Simulation summary

We ran r2SCAN+rVV10//rev-vdW-DF2 on the reaction Ir(CH2CHCH2)(CH2CCH2)* → Ir(CH2CHCH2)* + CH2CCH2* on Si-terminated IrSi(011) (axes b < a < c) (remark: the same calculation in rev-vdW-DF2 missed its lab check) and found that its forward activation barrier from the adsorbed reactant is 0.86 eV.